First-principles data

When the (10-10) surface of wurtzite InP (P6_3mc) (film thickness 3.6 Å) is calculated with LDA, the surface energy σ is 0.60 J m⁻². Measurements on InP (F-43m) find a surface energy of 0.86 J/m² ((110) face, fracture surface energy).